[DFT (r2SCAN)] 2H-tungsten(IV) selenide, H(i)-H(i), 2H polytype, at the measured lattice, charge 0, Ci but nearly C2h symmetry, local vibrational mode: the highest of 5, mainly a stretch of H-H: harmonic vibrational frequency = 4157 cm-1, harmonic wavenumber with deuterium substituted for both of the defect's hydrogen atoms = 2940 cm-1
[r2SCAN+rVV10] perovskite SrTiO3 with 1 Y for Ti and 1 Nb for Ti in 4 formula units, lowest arrangement found, stress-free, space group P1 (remark: not checked against measurements): calculated bandgap energy = 3.1 eV
[ωB97M-V//ωB97X-D3(BJ)] the gas-phase dissociative electron attachment e⁻ + CH2BrI → CH2Br⁻ + I (remark: not checked against measurements): thermochemical threshold Eth(0 K) = 1.18 eV
[DFT (r2SCAN)] H_i point defect near the interface of a-HfO2 on a-SiO2, on the a-SiO2 side, 0.4 Å from interface 2, bonds: 1 O at charge +1, 1 Si at charge -1 (remark: one site in one model; shallow levels aren't counted; its depth differs with its charge): energetically favored charge state with the Fermi level at the top of the valence band of amorphous HfO2 = 1 e, stable charge state with the Fermi level at the conduction band minimum of a-HfO2 = -1 e
[r2SCAN-D4//ωB97X-D3(BJ)] Sn + S dissociation channel of the isolated SnS molecule (remark: not checked against measurements; an atom's spin-orbit lowering may be too small): dissociation energy at 0 K = 4.92 eV
[DFT (r2SCAN)] low-density a-InGaZnO4 model with ρ = 5.24 g·cm⁻³, In atom (bonded to 6 O; 2.86 Å from the defect) at interstitial H (charge +1; as a hydroxyl; nearest metals Zn at 2.6 Å, Zn at 2.6 Å, In at 2.8 Å, In at 2.9 Å and Ga at 3.2 Å) (remark: not checked against measurements; a learned potential made the glass; without the cell's charged background, about 0.2 eV higher per unit of positive charge; with the core hole its sign may differ): initial-state chemical shift of the In 1s binding energy from its mean in the defect-free film = -0.43 eV, initial-state In 1s core-level binding energy shift relative to the same atom in the defect-free structure = -0.09 eV
[ωB97M-V//r2SCAN+rVV10] (110)-oriented CuCl surface, reaction Cu* + Cl* + CH3COOH(g) → Cu(CH3COO)* + HCl(g) at a top Cu atom (originally bonded to 3 Cl), lateral cell area of 1.60 nm² (remark: not checked against measurements; the whole slab distorted, so it may not be the real surface): ΔE_uptake of the ligand = 0.65 eV
[binary-encounter-Bethe (BEB) theory on Hartree-Fock orbitals with an ωB97M-V threshold] gaseous NbF4Cl, name: chlorotetrafluoroniobium (remark: not checked against measurements; Hartree-Fock's electronic state may differ from DFT's): maximum total electron ionization cross section σ_max = 9.35 Å², electron impact energy at maximum σ_ion = 108 eV
[DFT (r2SCAN)] F interstitial in amorphous In-Ga-Zn-O (In:Ga:Zn = 1:3:2), fluoride site at q = -1, bond lengths F–Zn 2.07 and 2.11 Å, F–In 2.16 Å, EF at the CBM, relative to ½F2 (remark: a learned potential made the glass; not checked against measurements; one site in one model): formation energy in charge state -1 = -3.38 eV
[RPBE//rev-vdW-DF2] the reaction SiH3SiH2SiH2* → SiH2SiH2* + SiH3* on Ru/Si-terminated CsCl-type RuSi(110) (remark: not checked against measurements; an adsorbate has partly split; a bond is so stretched that an adsorbate may be little more than its pieces): reaction energy E_rxn, non-interacting separate adsorbates = 0.02 eV
[RPBE ΔSCF on r2SCAN+rVV10 geometries] bare Ru(0001), Cl atom (in Cl3W; bonded to W) of reacted WCl5 (split into Cl3W (on Ru) and 2 × Cl (on Ru)), coverage 0.99 per nm² (remark: its lab check passed, but had no case like this; other products may be lower): Cl 2p3/2 XPS peak position on a Fermi-referenced binding-energy scale calibrated with one measured line = 197.88 eV
[DFT-PBEsol] Co in P63/mmc, randomly placed Si atoms on Co sites, 12.0 per 100 lattice sites, begun with parallel moments: root mean square deviation (RMSD) of atomic positions from the lattice sites = 0.06 angstrom, largest principal strain against the perfect crystal at equal volume (in any cell, uncertain by up to 2 points) = 0.4 %
[r2SCAN+rVV10] clean W(110), reaction MoOCl4 → MoOCl3* + Cl* at a full inhibitor layer of butylphosphonic acid (bound by BuPO3H2 → PC4H10O3* + ½ H2; 5.4 per nm²), lateral cell area: 1.48 nm² (remark: not checked against measurements; includes a rearrangement of the surface; the inhibitors move aside, over an unknown barrier): ΔEr for forming the adsorbed products from the non-interacting reactants = -1.32 eV
[transition-state theory on r2SCAN+rVV10] amorphous SiO2 surface with an OH density of 4.1 nm⁻², reaction Ru(chd)(CO)3 → Ru(chd)(CO)2* + CO (Ru(chd)(CO)3 = tricarbonyl(1,3-cyclohexadiene)ruthenium) at a full inhibitor layer of (dimethylamino)trimethylsilane (bound by SiMe3(NMe2) + H* → SiC3H9* + C2H7N; 2.8 per nm²), less one molecule per cell,, 1.45 nm² supercell, gas pressure 10 Pa (remark: not checked against measurements; one patch of a glass that a learned potential made; the slab has a lower form; with estimated vibrations): activation energy of the reaction from the adsorbed state, from the local Arrhenius slope at 250 °C = 1.70 eV, log10 of the prefactor of the reaction from the adsorbed state in s⁻¹ at 250 °C = 13.9, log10 of the surface reaction rate constant relative to the adsorbed state, k in s⁻¹, T = 250 °C = -2.4, log10 of the reaction probability per surface collision at 250 °C = -15.1
[ωB97X-D3(BJ)] gaseous Mo(OMe)⁺, quintet, cation of: methoxomolybdenum: ZPE correction = 1.111 eV, lowest harmonic frequency = 63 cm-1, highest vibrational frequency in the harmonic approximation = 3184 cm-1
[r2SCAN molecular dynamics] bare (-111)-oriented monoclinic HfO2 surface, one impact of a neutral 25 eV Ar atom, incident along the normal, aimed at a point 0.1 Å from the middle of the widest gap between the top atoms, on a line that passes 0.30 Å from O 2.0 Å below the top and 1.78 Å from Hf 1.5 Å below the top, slab at 0 K, depths below the host's highest atom, negative above it (remark: one trajectory, not a mean): depth z of the projectile 1.2 fs into the simulation = -2.57 angstrom, depth z of the projectile 7.1 fs into the simulation = -1.92 angstrom, depth z of the projectile 13 fs into the simulation = -1.27 angstrom, depth z of the projectile 19 fs into the simulation = -0.62 angstrom, depth z of the projectile 25.4 fs into the simulation = 0.02 angstrom, depth z of the projectile 33.2 fs into the simulation = 0.64 angstrom
[DFT (r2SCAN)] amorphous mixed oxide of indium, gallium and zinc in the atomic proportions 1:2:1, Ga atom (bonded to 4 O; 3.19 Å from the defect) at interstitial H (charge -1; as H on metal; nearest metals In at 1.8 Å, Ga at 2.2 Å, Ga at 2.7 Å, Zn at 3.1 Å and In at 3.1 Å) (remark: such values missed their lab check; a learned potential made the glass; usually not the lowest form at this charge): ⁷¹Ga NMR quadrupolar coupling parameter C_Q = -18.0 MHz, asymmetry parameter η of the electric field gradient tensor = 0.37
[CCSD(T)//ωB97X-D3(BJ)] gaseous Al(allyl), name: (allyl)aluminium (remark: not checked against measurements): IP_vert = 8.15 eV, adiabatic IE with rearrangement upon ionization = 7.67 eV
[r2SCAN+rVV10] pristine NiAl(110), MoCl5 adsorbed, lateral cell area: 0.92 nm²: Δμ per cell on adsorption (positive for positive end outward) = -0.61 e Å, ΔΦ_ads = 1.19 eV, ZPE correction to E_ads = 0.01 eV, harmonic ΔS of adsorption at 250 °C and 1 bar = -189 J/(mol K)
[DFT (r2SCAN)] amorphous In-Zn oxide (In:Zn = 1:2), O atom (bonded to 4 In; 2.55 Å from the defect) at an O vacancy holding one H (charge +1; as H on metal; the missing O was bonded to 1 In and 2 Zn; nearest metals Zn at 1.9 Å, In at 2.0 Å, Zn at 2.0 Å, In at 3.2 Å and Zn at 3.3 Å) (remark: such values missed their lab check; a learned potential made the glass): ¹⁷O quadrupolar coupling constant C_Q = 3.65 MHz, asymmetry parameter η of the electric field gradient tensor = 0.62
[r2SCAN+rVV10] wurtzite Al0.75Sc0.25N with Zn on 8.33% of the cation sites and Zr on 8.33% of the cation sites, stress-free, one quasi-random Al28Sc12Zr4Zn4N48 cell: mean Bader charge on Al atoms = 2.49 e, mean Bader charge on Zr atoms = 2.29 e, mean Bader charge on Sc atoms = 1.89 e, mean Bader charge on Zn atoms = 1.09 e, mean Bader charge on N atoms = -2.21 e
[ωB97M-V/SMD//B3LYP-D4] TS1 of Si-N scission by H3PO4(aq) (silicon nitride modeled as the cluster Si(NH2)3-NHSiF3), 3 further explicit waters, etchant at 1 mol/L, associative path; at this point: Si-O forms: WBI(Si–N_leaving) = 0.73, charge of the central Si in Knizia's intrinsic atomic orbital scheme = 1.75 e, leaving N atom charge (IAO) = -1.21 e, Wiberg bond index of the forming Si–O bond = 0.17
[HSE06 on r2SCAN geometries] ZnS in F-43m, slip by 1/6[11-2] on (111), in the glide set, under 2% compressive biaxial strain in the plane (remark: not checked against measurements): unstable stacking energy, atoms relaxed only perpendicular to the fault plane = 841 mJ/m², γ-surface energy at the full slip vector, atoms relaxed only perpendicular to the slip plane = 1.4 mJ/m²
[harmonic transition-state theory on RPBE//rev-vdW-DF2] MoOCl2* → MoCl2* + O* on the Mo/N-terminated β-Mo2N(001) surface: log10(k1/s⁻¹), forward step, T = 200 °C = 2.8, log10(k1/s⁻¹), forward step, T = 300 °C = 4.6, log10(k1/s⁻¹), forward step, T = 400 °C = 5.8, log10(k_rev/s⁻¹) at 300 °C, per site at unit coverages = 8.8